Calculated properties

- Ti2PtSi2 (space group P4/mbm, No. 127), neutral titanium-on-platinum antisite (TiPt), 30-atom cell, from the pure elements: DFT (r2SCAN) defect formation energy 1.4 eV